DFT results

Sc-doped (10-12)[1-210] symmetric tilt GB in hcp Ru, one solute atom per 0.69 nm² | r2SCAN (remark: not checked against measurements) | segregation energy to the free surface, referenced to a substitutional solute in bulk Ru, without solute migration to another surface site after cleavage (negative favours segregation): -1.17 eV